Task: estimate the PBEsol ΔSCF on r2SCAN geometries result for the sulfur–gallium complex (S_{N}–Ga_{Al}) in aluminum nitride (AlN) (charge +1, atom: Al with 3 N at 1.85 Å and 1 S at 2.26 Å, 2.3 Å from the defect) (remark: such values missed their lab check, which had only other elements).
Answer: Al 2p BE shift vs. pristine crystal 0.65 eV

Q: What does r2SCAN ΔSCF give for the silicon–carbon complex (Si_{Al}–C_{O}) in sapphire (aluminum oxide) (charge -3, atom: Al with 5 O at 1.77 to 2.22 Å and 1 C at 1.89 Å, 1.9 Å from the defect) (remark: such values missed their lab check, which had only other elements)?
A: The Al 2p BE shift vs. pristine crystal is -2.56 eV, the initial-state term of ΔE_B(Al 2p) (defective minus perfect crystal) is -2.31 eV and the final-state relaxation contribution to the Al 2p BE shift from the perfect-lattice value is -0.25 eV.